Crystal, Case, Method, Remark, Result
CH3-Si(111) (every atop Si site bearing one CH3), "etch step (*Si)3Si(CH3) + H2O(g) + H2O(g) → (*Si)2Si(CH3)(OH) + *SiH + H2O(g) (H2O breaking the Si-Si back bond, with a second H2O as the proton's relay), periodic slab with a lateral area of 1.15 nm²", HSE06-D3(BJ)//r²SCAN+rVV10 with a ωB97M-V cluster correction, not checked against measurements, "pre-reaction coadsorption energy of the two molecules (negative values indicate binding) -0.44 eV; E(separated products) − E(separated reactants) 0.78 eV; reaction energy ΔE_r (free reactants to adsorbed products, desorption excluded) 0.49 eV; E_des of the gaseous product 0.29 eV"
"a-SiO2 surface, OH coverage 4.1 nm⁻²", "etch step (*O)SiF3 + HF(g) + HF(g) → *OH + HF(g) + SiF4(g) (HF breaking the last Si-O back bond, with a second HF as the proton's relay; once the site has reacted with 2 HF), bonded neighbors of one Si in the initial state: F (1.57 Å), F (1.57 Å), F (1.57 Å), O (1.59 Å), lateral cell area 1.45 nm²", r²SCAN+rVV10, "not checked against measurements; one patch of a glass that a learned potential made; one site of one small amorphous model; the surface is metastable, as it has a lower form", "ΔE_co-ads of the two molecules prior to reaction (negative means binding) -1.40 eV; E_rxn, isolated reactants to isolated products -0.07 eV; energy of the separated products relative to the separated reactants, at the most favourable site found -0.13 eV; energy of the adsorbed products relative to the separated reactants, before desorption -0.81 eV; E_des of both gaseous products 0.74 eV"
"NH2/NH-terminated β-Si3N4(0001) (6.0 NH2/nm², 6.0 NH/nm²)", "etch step (*N)2SiF2 + HF(g) + MeOH(g) → (*N)SiF3 + *NH + CH3OH(g) (HF breaking the Si-N back bond, with MeOH as the proton's relay; once the site has reacted with 1 HF; the site also has a dative bond to *NH2), periodic slab with a lateral area of 1.50 nm²", RPBE//r²SCAN+rVV10, "not checked against measurements; a lower adsorbed state, with the proton already passed, may exist", pre-reaction coadsorption energy of the two molecules (negative values indicate binding) -0.69 eV